TiV (P4/nmm), (001) surface, 19.3 Å film; MEAM (force field); surface energy σ 2.88 J m⁻²
Ba5Ga2Sb (Fmmm), neutral vacancy on the barium sublattice (site 1 of 3), simulation box of 32 atoms; DFT-LDA; DOS within ~0.4 eV of E_F 0.848 states/eV per atom
Br4Cl2NiRb2 (I4/mmm); MACE-MPA-0 (machine-learned potential); lowest zone-centre optic mode frequency (negative when imaginary) 35.72 cm^-1
Ni2Sc2Zr3 (C2/m), (110)-oriented surface, film 9.3 angstroms in thickness; r2SCAN+rVV10 (remark: doubtful: it includes the strain energy of another functional's geometry); surface energy σ 1.92 J m⁻²